compound  space group  case  theory  remark  result
intermetallic WMn4Al  #216  -  PBEsol+DMFT  -  maximum dynamically screened moment of a d shell in the paramagnetic state 0.575 Bohr magnetons; instantaneous d-shell moment (maximum over sites) 2.036 Bohr magnetons
barium niobium rhodium oxide BaNbRhO6  #149  (11-20) facet, 5.3 Å film  PBEsol+DMFT  -  maximum dynamically screened moment of a d shell in the paramagnetic state 0.000 Bohr magnetons; instantaneous d-shell moment (maximum over sites) 1.329 Bohr magnetons
BiSeBr  -  neutral Se vacancy in a sheet, 36-atom cell  hybrid DFT (HSE06)  doubtful  electron affinity (EA) 4.4 eV
Ti4CrCN4  #160  point defect V_{C}⁰, 40-atom cell, from the pure elements  DFT (PBEsol)  -  formation enthalpy 1.1 eV
intermetallic Mg5Y3  #65  point defect Mg_{i}⁰, 32-atom cell  DFT (r2SCAN)  -  DOS within ~0.4 eV of EF 0.718 states/eV per atom
iridium germanide IrGe2  #225  point defect V_{Ir}⁰, 24-atom cell  DFT (PBEsol)  -  DOS within ~0.4 eV of EF 0.457 states/eV per atom
Hf2PdH2  I4/mmm  neutral Pd vacancy, 25-atom cell  DFT (r2SCAN)  -  mean radial displacement of the defect's first coordination shell (positive outward) -0.009 angstrom; largest host-atom relaxation distance 0.149 angstrom
tantalum palladium selenide Ta2PdSe6  #12  point defect V_{Se}⁰ (site 2 of 3), 27-atom cell  r2SCAN+rVV10  -  DOS within ~0.4 eV of EF 0.198 states/eV per atom